layered hexagonal (held flat) Al0.67Sc0.33N with As on 8.33% of the anion sites, stress-free, one quasi-random Al32Sc16N44As4 cell | r2SCAN+rVV10 | effective coordination number of Al: 4.0 | average bond length of Al: 1.967 Å | effective coordination number of Sc: 4.5 | average bond length of Sc: 2.156 Å | effective coordination number of N: 4.2 | average bond length of N: 2.006 Å
layered hexagonal (held flat) AlN with Li on 4.17% of the cation sites and P on 4.17% of the cation sites, stress-free, one quasi-random Al44Li2P2N48 cell | r2SCAN+rVV10 | effective coordination number of Al: 4.6 | average bond length of Al: 1.938 Å | effective coordination number of Li: 4.7 | average bond length of Li: 2.045 Å | effective coordination number of P: 4.3 | average bond length of P: 1.747 Å
rock-salt AlN co-doped with 4.17 at.% Li and 8.33 at.% Hf (cation basis), stress-free, one quasi-random Al42Hf4Li2N48 cell | r2SCAN+rVV10 | effective coordination number of Al: 5.8 | average bond length of Al: 2.030 Å | effective coordination number of Li: 5.9 | average bond length of Li: 2.141 Å | effective coordination number of Hf: 5.9 | average bond length of Hf: 2.120 Å
zinc blende AlN with B on 8.33% of the cation sites and La on 8.33% of the cation sites, stress-free, one quasi-random Al40B4La4N48 cell | r2SCAN+rVV10 | effective coordination number of Al: 3.9 | average bond length of Al: 1.899 Å | effective coordination number of La: 4.0 | average bond length of La: 2.304 Å | effective coordination number of B: 3.1 | average bond length of B: 1.565 Å
layered hexagonal AlN co-doped with 12.5 cat% Sr and 12.5 cat% Sn, held flat, stress-free, one quasi-random Al36Sr6Sn6N48 cell | r2SCAN+rVV10 | effective coordination number of Al: 4.3 | average bond length of Al: 1.967 Å | effective coordination number of Sn: 4.7 | average bond length of Sn: 2.106 Å | effective coordination number of Sr: 4.9 | average bond length of Sr: 2.401 Å
zinc-blende-type AlN alloyed with Mg and Mo at cation fractions of 6.25% and 2.08%, respectively, stress-free, one quasi-random Al44Mg3MoN48 cell | r2SCAN+rVV10 | effective coordination number of Al: 4.0 | average bond length of Al: 1.891 Å | effective coordination number of Mg: 3.9 | average bond length of Mg: 2.034 Å | effective coordination number of Mo: 4.0 | average bond length of Mo: 1.860 Å
rock-salt AlN co-doped with 12.5 at.% Mg and 4.17 at.% W (cation basis), stress-free, one quasi-random Al40Mg6W2N48 cell | r2SCAN+rVV10 | effective coordination number of Al: 5.9 | average bond length of Al: 2.027 Å | effective coordination number of Mg: 5.9 | average bond length of Mg: 2.115 Å | effective coordination number of W: 5.7 | average bond length of W: 2.000 Å
(Al, Nb):HfO$_{2}$, antipolar orthorhombic Pbca, Al/(all cations) = 6.25%, Nb/(all cations) = 6.25%, clamped to the polar phase's (001) plane at +2% biaxial strain, in its own lowest orientation, one quasi-random Hf28Al2Nb2O64 cell | r2SCAN+rVV10 | effective coordination number of Al: 4.8 | average bond length of Al: 1.940 Å | effective coordination number of Hf: 6.8 | average bond length of Hf: 2.144 Å | effective coordination number of Nb: 6.6 | average bond length of Nb: 2.056 Å
antimony-doped AlN, rocksalt phase, doping level 8.33% of cation sites, stress-free, one quasi-random Al44Sb4N48 cell | r2SCAN+rVV10 | effective coordination number of Al: 5.6 | average bond length of Al: 2.032 Å | effective coordination number of Sb: 5.4 | average bond length of Sb: 2.245 Å | effective coordination number of N: 5.5 | average bond length of N: 2.040 Å
rock-salt AlN co-doped with 4.17 at.% B and 4.17 at.% La (cation basis), stress-free, one quasi-random Al44B2La2N48 cell | r2SCAN+rVV10 | effective coordination number of Al: 5.5 | average bond length of Al: 2.023 Å | effective coordination number of La: 5.9 | average bond length of La: 2.327 Å | effective coordination number of B: 3.0 | average bond length of B: 1.496 Å
layered hexagonal AlN co-doped with 4.17 cat% Ga and 4.17 cat% La, held flat, stress-free, one quasi-random Al44Ga2La2N48 cell | r2SCAN+rVV10 | effective coordination number of Al: 4.4 | average bond length of Al: 1.947 Å | effective coordination number of Ga: 4.5 | average bond length of Ga: 2.014 Å | effective coordination number of La: 4.9 | average bond length of La: 2.289 Å
tetragonal (P42/nmc) phase of ZrO$_{2}$ doped with Al on 12.5% of cation sites, with 3.12% of the O sites vacant for charge compensation, clamped to the polar phase's (111) plane at +2% biaxial strain, in its own lowest orientation, one quasi-random Zr28Al4O62 cell | r2SCAN+rVV10 (remark: the tetragonal cell is distorted, and is tetragonal only on average) | effective coordination number of Al: 4.4 | average bond length of Al: 1.838 Å | effective coordination number of Zr: 6.3 | average bond length of Zr: 2.144 Å | effective coordination number of O: 3.0 | average bond length of O: 2.090 Å
layered hexagonal AlN co-doped with 4.17 cat% Zn and 4.17 cat% Sn, held flat, stress-free, one quasi-random Al44Zn2Sn2N48 cell | r2SCAN+rVV10 | effective coordination number of Al: 4.6 | average bond length of Al: 1.946 Å | effective coordination number of Zn: 4.6 | average bond length of Zn: 2.070 Å | effective coordination number of Sn: 4.8 | average bond length of Sn: 2.068 Å
rock-salt Al$_{0.75}$Sc$_{0.25}$N co-doped with 4.17 at.% Zn and 4.17 at.% Zr (cation basis), stress-free, one quasi-random Al32Sc12Zr2Zn2N48 cell | r2SCAN+rVV10 | effective coordination number of Al: 5.9 | average bond length of Al: 2.066 Å | effective coordination number of Sc: 5.9 | average bond length of Sc: 2.163 Å | effective coordination number of Zn: 5.8 | average bond length of Zn: 2.189 Å
rock-salt phase of AlN containing 12.5 at.% Mg (cation basis) with a compensating N-site vacancy fraction of 4.17%, stress-free, one quasi-random Al42Mg6N46 cell | r2SCAN+rVV10 | effective coordination number of Al: 5.6 | average bond length of Al: 2.012 Å | effective coordination number of Mg: 6.0 | average bond length of Mg: 2.127 Å | effective coordination number of N: 5.8 | average bond length of N: 2.023 Å